Calculated properties

Q: What does PBEsol give for RbKPdBr2Cl2 (space group P2/m, monoclinic) (remark: doubtful)?
A: The directionally averaged hole effective mass (harmonic mean) is 2.888 m_0.